## β-Sn3N4 (P63/m)
PBE results
remark: doubtful
Hill shear modulus: 34.62 GPa
polycrystalline Young's modulus (Hill): 93.58 GPa
elastic constant C11: 140.2 GPa
elastic constant C12: 94.42 GPa
elastic constant C13: 61.53 GPa
elastic constant C33: 240.2 GPa
experiment: Sn3N4 (γ, spinel, Fd-3m): shear modulus = 64 GPa (nanoindentation)

## RuB₂ (Pmmn, no. 59), gold at the ruthenium position, 1 in every 8 substituted
PET-OMat-S (machine-learned potential) results
substitutional energy: 4.0 eV

## Hf3ZrO8 (I-42m)
SevenNet-0 (machine-learned potential) results
highest zone-center phonon frequency of the computed cell: 687.3 1/cm
mixing enthalpy with respect to P42/nmc HfO₂ and P42/nmc ZrO₂: -0.703 meV per atom

## Si₆CGe₅ (P3m1, no. 156), neutral carbon self-interstitial, 36-atom supercell
PBE results
displacement d_max of the most displaced host atom: 0.431 Å

## ordered Al₀.₈Ga₀.₂P₀.₈Sb₀.₂ (Cm, no. 8)
PBE results
direction-averaged hole mass mh (harmonic mean): 0.350 m0
mixing enthalpy with respect to Imm2 Ga₅P₄Sb and Imm2 Al₅P₄Sb: 9.617 meV per atom

## Rb3Bi (P63/mmc), (0001) surface, 5.8 Å film
LDA results
average DOS within approximately ±0.2 eV of the Fermi level: 0.300 states/eV per atom

## AlInPSb (Cm)
PBE+D3(BJ) results
theoretical bandgap energy: 0.4 eV

## InAlPAs (P3m1)
PBE results
length of lattice vector a: 4.108 Å
length of lattice vector c: 6.804 Å